According to GLLB-SC, SnPtS2Se2 (P2/m) has a hole conductivity effective mass (directional harmonic mean) of 0.537 m₀.